gas-phase protolysis Ru(dmpd)2 + CH3OH → Ru(CH3O)(dmpd) + Hdmpd, Hdmpd: 2,4-dimethyl-1,3-pentadiene, dmpd: 2,4-dimethylpentadienyl
functional: ωB97M-V//ωB97X-D3(BJ)
remark: this method missed its lab check on activation energies; the saddle lies below the separated products
enthalpy barrier at 298 K with respect to the free reactants on the singlet potential energy surface: 69.8 kJ/mol

protonolysis reaction GaH2(C2H5)(g) + H2(g) → GaH3(g) + C2H6(g)
functional: ωB97M-V//ωB97X-D3(BJ)
remark: this method missed its lab check on activation energies
enthalpy barrier at 298 K with respect to the free reactants on the singlet potential energy surface: 126.8 kJ/mol

gas-phase abstraction Cu(P(CH3)3)(acac) + Cl → Cu(P(CH2)(CH3)2)(acac) + HCl, acac: acetylacetonate
functional: PW6B95-D3(BJ)//ωB97X-D3(BJ)
remark: the same calculation in ωB97M-V missed its lab check on activation energies; the saddle lies below the separated products
H(TS) − H(separated reactants) at 298 K on the doublet (S = 1/2) surface: -54.4 kJ/mol

gas-phase ligand-exchange reaction SiHCl3 + In(CH3)3 → SiCl3CH3 + InH(CH3)2
functional: r²SCAN-D4//ωB97X-D3(BJ)
remark: not checked against measurements
enthalpy barrier at 298 K with respect to the free reactants on the singlet potential energy surface: 80.0 kJ/mol